| compound | symmetry | case | method | remark | surface energy [J/m2] |
|---|---|---|---|---|---|
| In4Sb3Se | I-42m | (102) surface plane | r2SCAN+rVV10 | - | 0.44 |
| Fe3Co7 | C2/m | (201) surface plane | r²SCAN | - | 2.70 |
| SrMnSb2 | P4/nmm | (001) surface plane | r²SCAN | - | 1.02 |
| Mg2Pd6P | Immm | (101) surface plane | r²SCAN | - | 1.36 |
| MgHg2Te3 | Cc | (22-1) surface plane | r2SCAN+rVV10 | - | 0.37 |
| Zn5In2S8 | P2 | (021) surface | r²SCAN | - | 0.57 |
| Na3Y3(BO3)4 | P63mc | (21-30) surface plane | r2SCAN+rVV10 | perhaps lowered by a distortion | 1.14 |
| Sc3Cu4Si4 | Immm | (121) surface plane | GGA-PBEsol | - | 1.64 |
| LiSO3Cl | C2/m | (111) surface | r²SCAN | - | 0.11 |
| NdFe4Co | P-6m2 | (21-31) surface plane | r²SCAN | - | 1.94 |
| Aurivillius-phase BaBi2Nb2O9 | - | (105) surface plane, alternate slab termination | r²SCAN | may be polar | 1.12 |
| Sb3Te | Cmcm | (112) surface plane | r2SCAN+rVV10 | - | 0.34 |
| NbCl4 | C2/m | (20-1) surface plane | r2SCAN+rVV10 | - | 0.12 |
| SrPd2As2 | I4/mmm | (105) surface plane | GGA-PBEsol | - | 0.78 |
| Cd5TeS4 | I-4m2 | (001) surface plane | r²SCAN | - | 0.48 |
| Fe7Ni2 | P-3m1 | (0001) surface plane | r²SCAN | - | 2.54 |
| Mn4FeGe3 | P-31m | (2-1-12) surface plane | r²SCAN | - | 1.27 |
| Sc3Ir4Al | Pmmm | (001) surface plane | r²SCAN | - | 2.13 |
| CuGeSiP3 | Cm | (010) surface | r²SCAN | - | 0.87 |
| CoAl6 | Cmcm | (201) surface plane, treated as non-magnetic | r2SCAN+rVV10 | perhaps lowered by a distortion | 1.23 |
| Cd2TeSe | P-4m2 | (001) surface plane | r2SCAN+rVV10 | - | 0.50 |
| GdNiAl | P-62m | (21-30) surface plane | r²SCAN | - | 1.44 |
| TaNbB | Cmcm | (041) surface | r2SCAN+rVV10 | - | 3.18 |
| Ni2GaS3 | Cc | (100) surface plane, treated as non-magnetic | GGA-PBEsol | - | 0.47 |
| SrPtSi | P213 | (210) surface plane | r2SCAN+rVV10 | - | 1.33 |
| cubic SrMoO3 | Pm-3m | (110) surface | r²SCAN | - | 1.43 |
| Zr10Al3Sb3 | P-62m | (10-10) surface plane | r²SCAN | - | 1.62 |
| ZrNiAl-type TbPdAl | - | (20-21) surface plane | r²SCAN | - | 1.36 |
| Sb2I2F11 | C2 | (021) surface plane | r2SCAN+rVV10 | - | 0.21 |
| Ag3TaSe4 | P-43m | (311) surface plane | r2SCAN+rVV10 | may be polar | 0.57 |
| Ti2MoIr | Fm-3m | (210) surface | r²SCAN | - | 2.89 |
| Fe2BiO | I41/amd | (213) surface | r²SCAN | - | 0.36 |